DFT results

an Al vacancy near the interface of pseudomorphic Al0.25Ga0.75N on GaN(0001), 1.6 Å into the Al0.25Ga0.75N from interface 1, the Ga face, (0001), of GaN against Al0.25Ga0.75N, at a site bonded to 4 N
functional: HSE06 hybrid DFT
remark: one site in one model; a metastable level; a broken-symmetry spin state; this method missed its lab check
trap energy E_T − E_v in GaN band-edge reference, vertical transition +1 → 0: 1.08 eV
E_relax after vertical transition (+1 → 0): 0.35 eV
trap energy E_T − E_v in GaN band-edge reference, vertical transition 0 → +1: 0.38 eV
E_relax after vertical transition (0 → +1): 0.34 eV
1D configuration coordinate offset ΔQ, charge states +1/0: 1.6 amu^½ Å

amorphous InGaZnO4 with 6.9 OH per nm², C atom (in C4H13N2OSn; bonded to 3 H and N; C-N 1.48 Å; one of 2 alike) of the adsorbed product of the step O-Sn(NMe2)3* + H2O → O-Sn(NMe2)2(OH)* + HNMe2 (earlier: Sn(NMe2)4 binds at O-H and loses NMe2 as HNMe2), coverage 0.86 per nm²
functional: r2SCAN ΔSCF on r2SCAN+rVV10 geometries
remark: its lab check passed, but had no case like this; one small patch, and a learned potential made the glass; the surface is metastable, as it has a lower form; the product may have lower forms
BE(C 1s) relative to E_vac of the surface prior to adsorption (single-line experimental calibration): 290.16 eV

amorphous In-Ga-Zn oxide (In:Ga:Zn = 1:4:1), Ga atom (bonded to 4 O; 3.40 Å from the defect) at an O vacancy with one H 2.6 Å away (charge -1; as H on metal; the missing O was bonded to 1 In and 2 Ga; the metals nearest to the vacant site are Ga at 1.4 Å, In at 1.9 Å, Ga at 2.1 Å, Zn at 3.1 Å and Ga at 3.4 Å)
functional: r2SCAN meta-GGA
remark: such values missed their lab check; a learned potential made the glass; metals trap two of the electrons, and in HSE06 such forms are almost never as stable as charge +1
⁷¹Ga C_Q: 22.4 MHz
asymmetry η_Q of the quadrupole coupling tensor: 0.29

Mo(110), with half a layer of O in threefold hollows (2×1), then modified (added F: 7.2 per nm²), recoil ejection of F from the surface, one trajectory with 5.287 eV imparted along the outward normal to F lying 0.02 Å below the uppermost atom and held to the surface by 3 F-Mo bonds, 1.12 nm² surface cell at 0 K
functional: r2SCAN molecular dynamics
normal kinetic energy of the F atom at 7.6 fs: 4.26 eV
normal kinetic energy of the F atom at 16.56 fs: 2.75 eV
normal kinetic energy of the F atom at 25.85 fs: 1.77 eV
normal kinetic energy of the F atom at 39.94 fs: 1.12 eV
normal kinetic energy of the F atom at 56.84 fs: 0.87 eV

pristine (001) facet of monoclinic-phase HfO2, ordered monolayer of the phosphonic acid C6H6F9O3P (R-PO(OH)2 → RPO3H* + H*, R = 1H,1H,2H,2H-perfluorohexyl, H* on a surface anion), grafting density 2.53 molecules/nm², 2 per simulation cell
functional: rev-vdW-DF2
remark: protons moved, so the layer isn't quite the equation's product; includes a rearrangement of the surface
number of gauche defects in the chains: 0 per cell
mean molecule–substrate bond count: 4 per molecule
mean bonding distance between oxygen in the molecule and hafnium in the surface: 2.26 Å

amorphous multicomponent oxide with In, Ga and Zn cations in a mole ratio of 1:3:6, O atom (bonded to 1 Ga and 2 Zn; 1.96 Å from the defect) at interstitial H (charge -1; as a hydroxyl; nearest metals Zn at 2.2 Å, Zn at 2.4 Å, Ga at 2.4 Å, Zn at 2.7 Å and Zn at 2.8 Å)
functional: HSE06 on r2SCAN geometries
remark: such values missed their lab check; a learned potential made the glass; metals trap two of the electrons, and in HSE06 such forms are almost never as stable as charge +1; includes a lasting rearrangement of the glass
¹⁷O quadrupole coupling constant (C_Q): -3.77 MHz

hydrogen-covered germanium (110) surface, neutral Pb atom on Ge's site, surface supercell of 1.36 nm²
functional: RPBE//r2SCAN+rVV10
remark: r2SCAN+rVV10 missed its lab check
total-energy difference E_surface layer − E_6th layer: 0.08 eV
energy change on moving the atom from the sixth layer to the second layer: -0.10 eV
segregation energy from the 6th to the 3rd atomic layer, negative if favorable: -0.02 eV
ΔE(6→4), negative when favorable: -0.01 eV

solid C15H39N4SbSi3 (SMILES C[Si](C)(C)[N]1CCN2CC[N]([Si](C)(C)C)[Sb]1[N]([Si](C)(C)C)CC2), molecular crystal, sp. gr. R-3, Z(primitive) = 2
functional: r2SCAN-D4//rev-vdW-DF2
remark: the same calculation in rev-vdW-DF2 missed its lab check on differences between like compounds; melting and decomposition are ignored
log10(p_vap/Pa) at 25 °C: -2.3
log10(p_vap/Pa) at 100 °C: 1.8
log10(p_vap/Pa) at 150 °C: 3.7
log10(p_vap/Pa) at 200 °C: 5.2
temperature at which the vapour pressure of the solid reaches 1 Torr: 381 K

Si–H bond scission by HF2⁻(aq) in the Si(OSiH3)2(SiH3)–H cluster representing the native oxide of Si, 3 extra explicit H2O, [etchant] = 1 M, associative pathway
functional: ωB97M-V/SMD//B3LYP-D4
remark: this method missed its lab check; the change with temperature is unreliable
maximum Gibbs energy rise from the reactants or any minimum to a later transition state at 80 °C: 68.7 kJ/mol
log10 k (Eyring, per bond, k in s⁻¹, 80 °C, 1 M etchant): 2.7

reaction of adsorbed HI with adsorbed F to give adsorbed HF and adsorbed I on Ru(0001) pre-covered with 11.8 F atoms per nm², A = 1.02 nm²
functional: optB88-vdW//rev-vdW-DF2
remark: the same calculation in rev-vdW-DF2 missed its lab check on clean surfaces' barriers; the barrier may be far too high, as the top wasn't joined to the reactant; a lower path, on which other bonds change too, may exist; no saddle, as the path falls straight to the products
peak energy of the proposed reaction pathway with respect to the separately adsorbed reactants: 0.35 eV

B-Nb2O5 [C2/c], interstitial Fe
functional: DD-RSH-CAM
remark: a lower state may be missing; a further charge may be stable; this method missed its lab check
lowest thermodynamically stable charge state: 0.00 e

O vacancy with 2 N in place of 2 O beside it near the interface of Al2O3 on As-terminated In0.5Ga0.5As(001), depth 1.0 Å into a-Al2O3 above interface 1, the upper In0.5Ga0.5As(001) face with As termination
functional: HISS
remark: one site in one model; one charge is only metastable; includes a wider rearrangement of the stack; its depth differs with its charge; the same calculation in HSE06 missed its lab check
E(0/-1) − E_V, with E_V of In0.5Ga0.5As: 2.40 eV

short-circuited TiN(111)/Pca2_1-ZrO2(001)/TiN(111) heterostructure with each electrode terminated by its Ti plane, 8 cation planes thick, rock-salt TiN strained to fit the film, abrupt single-domain model, polarization counted from cubic fluorite, with 1/2 O removed and 1/2 N added for each outermost cation at its top interface, polarized away from the top interface
functional: PBEsol on r2SCAN+rVV10 geometries
remark: not checked against measurements; a band edge is near the Fermi level in r2SCAN+rVV10, so carriers may spill into the film
through-thickness electric field in the film (positive along P, negative against it): -3.3 MV/cm

orthorhombic perovskite PbZrO3 [Pbam], point defect Cu_i, optimal growth conditions for doping, Cu at 0 eV on a chemical-potential scale where the pure element is 0
functional: r2SCAN with HSE06 band edges
remark: a lower state may be missing; not checked against measurements
formation energy (charge +3, Fermi level at VBM): -2.90 eV
formation energy (charge +2, Fermi level at VBM): -2.03 eV
formation energy (charge +1, Fermi level at VBM): -0.63 eV
formation energy (charge 0, Fermi level at VBM): 3.11 eV
formation energy (charge -1, Fermi level at VBM): 6.20 eV
E_form (E_F at midgap): 1.30 eV

the gas-phase abstraction SiH2I2 + NH2 → SiHI2 + NH3
functional: transition-state theory with Eckart tunneling on ωB97M-V//ωB97X-D3(BJ)
log₁₀[k_∞(100 °C)/(cm³ molec⁻¹ s⁻¹)]: -14.2
log₁₀[k_∞(200 °C)/(cm³ molec⁻¹ s⁻¹)]: -13.9
log₁₀[k_∞(300 °C)/(cm³ molec⁻¹ s⁻¹)]: -13.7
log₁₀[k_∞(400 °C)/(cm³ molec⁻¹ s⁻¹)]: -13.5

clean Ir(111) single-crystal surface, ordered monolayer of the phosphonic acid C6H2F5O3P (R-PO(OH)2 → RPO3H* + ½ H2, R = pentafluorophenyl), grafting density 3.14 molecules/nm², 2 per simulation cell
functional: BEEF-vdW on rev-vdW-DF2 geometries
remark: not checked against measurements
work function of the surface without the monolayer: 5.72 eV